Computed values

Formula & Space group & Case & Functional & Remark & Directionally averaged hole effective mass (harmonic mean) [mₑ] \\
\hline
rhombohedral C₅HfSi₄ & R3m, rhombohedral & - & GFN1-xTB (tight binding) & doubtful & 2.974 \\
CdZn5S6 & P3m1 & +1% biaxial strain in the (0001) plane & PBEsol+D3 & - & 0.547 \\